Simulation summary

Crystal  Symmetry  Functional  Result
trigonal strontium tin selenide SrSn2Se3  P-3m1, no. 164  r2SCAN+rVV10  electron DOS mass 0.22 mₑ; electron effective mass in the lightest direction 0.19 mₑ; electron effective mass in the heaviest direction 0.42 mₑ; vertical energy gap from the conduction band edge to the next band up 1.13 eV; DOS effective mass md* for holes 0.22 mₑ; hole effective mass in the lightest direction 0.22 mₑ
rhombohedral NaGeP  R3m, no. 160  r²SCAN  electron DOS mass 0.973 mₑ; electron effective mass in the lightest direction 0.239 mₑ; electron effective mass in the heaviest direction 0.457 mₑ; vertical energy gap from the conduction band edge to the next band up 2.09 eV; DOS effective mass md* for holes 3.574 mₑ; hole effective mass in the lightest direction 0.18 mₑ
monoclinic InSCl  P2_1/m, no. 11  r2SCAN+rVV10  electron DOS mass 0.31 mₑ; electron effective mass in the lightest direction 0.29 mₑ; electron effective mass in the heaviest direction 0.40 mₑ; vertical energy gap from the conduction band edge to the next band up 0.49 eV; DOS effective mass md* for holes 1.76 mₑ; hole effective mass in the lightest direction 0.81 mₑ
beta-V2O5  P2_1/m, no. 11  r2SCAN+rVV10  electron DOS mass 2.61 mₑ; electron effective mass in the lightest direction 0.55 mₑ; vertical energy gap from the conduction band edge to the next band up 0.15 eV; DOS effective mass md* for holes 5.16 mₑ; hole effective mass in the lightest direction 2.55 mₑ; mh* along the heaviest direction 5.14 mₑ
kesterite Cu2ZnSnS4  -  r²SCAN  electron DOS mass 0.13 mₑ; electron effective mass in the lightest direction 0.14 mₑ; electron effective mass in the heaviest direction 0.14 mₑ; vertical energy gap from the conduction band edge to the next band up 1.67 eV; DOS effective mass md* for holes 1.12 mₑ; hole effective mass in the lightest direction 0.77 mₑ
NaYI4  P2/m  r²SCAN  electron DOS mass 3.48 mₑ; electron effective mass in the lightest direction 0.35 mₑ; vertical energy gap from the conduction band edge to the next band up 1.26 eV; DOS effective mass md* for holes 3.22 mₑ; hole effective mass in the lightest direction 0.59 mₑ; mh* along the heaviest direction 22.36 mₑ
RbLi2AsS4  I-42m  r²SCAN  electron DOS mass 0.67 mₑ; electron effective mass in the lightest direction 0.57 mₑ; electron effective mass in the heaviest direction 0.75 mₑ; vertical energy gap from the conduction band edge to the next band up 2.26 eV; DOS effective mass md* for holes 4.97 mₑ; hole effective mass in the lightest direction 2.53 mₑ
Au3TeI  P21/m  r2SCAN+rVV10  electron DOS mass 0.20 mₑ; electron effective mass in the lightest direction 0.05 mₑ; electron effective mass in the heaviest direction 7.30 mₑ; vertical energy gap from the conduction band edge to the next band up 0.91 eV; DOS effective mass md* for holes 0.56 mₑ; hole effective mass in the lightest direction 0.11 mₑ